{"formula": "Hf3S2Se2Te2", "case": "Bi substituting for Te in a sheet, 1 in 6", "xc": "r²SCAN", "substitution energy E_sub [eV]": 1.87}
{"formula": "Sn4SSe2Te", "sg": "Pm", "case": "sheet, 2 layers", "xc": "rev-vdW-DF2", "hole effective mass (harmonic mean over directions) [m0]": 0.165}